First-principles data

According to r2SCAN+rVV10, a lone Co adatom on the Ga-alloyed Ta(110) surface, with Ga in 25% of top-layer sites (remark: the added element's arrangement is assumed) has an energy change on exchange with a surface atom of -0.428 eV.